Calculated properties

* a-TiBiOx (Ti:Bi = 83:17): r2SCAN+rVV10 (remark: a learned potential made the glass) harmonic specific heat at 100 K 0.198 J/(g K), harmonic specific heat at 150 K 0.309 J/(g K), harmonic specific heat at 200 K 0.396 J/(g K), harmonic specific heat at 250 K 0.462 J/(g K), harmonic specific heat at 300 K 0.510 J/(g K), harmonic specific heat at 400 K 0.571 J/(g K)
* a-Si–Te–Se (8 at.% Si, 14 at.% Te and 78 at.% Se): r2SCAN+rVV10 (remark: a learned potential made the glass; this method failed its lab check; its conductivities tend to be low) kAF (T = 600 K) 0.130 W/mK